Simulation summary

At the GGA-PBEsol level, ordered ZnSe0.5S0.5 [P63mc] (P3m1 ordered phase, 50% dissimilar pairs) shows a calculated VBM–CBM gap of 1.4 eV.